Computed values

gallium nitride (GaN), Be-on-Ga substitution complexed with Li in an interstitial position, charge 0, atom: Li with 5 N at 1.88 to 2.29 Å, 1 Be at 2.10 Å and 5 Ga at 2.27 to 2.61 Å, part of the defect
functional: r2SCAN ΔSCF
remark: such values missed their lab check, which had only other elements
Li 1s XPS chemical shift vs. Li on the Ga site (q = -2): 3.28 eV
initial-state contribution to the Li 1s core-level shift relative to substitutional Li on the Ga site in charge state -2: 3.70 eV
final-state component of the Li 1s CLS (vs. Li_Ga with q = -2): -0.42 eV